Simulation summary

compound  space group  system  method  remark  result
Y2Ni2Te (yttrium nickel telluride)  P-6m2, No. 187  neutral vacant Ni site (site 1 of 2), 35-atom cell, chemical potentials of the pure elements  GGA-PBEsol  -  ΔEf 1.04 eV
VMoNbS6  Cm  -  r2SCAN-L  doubtful: it includes the strain energy of another functional's geometry  ΔHf -1.05 eV atom⁻¹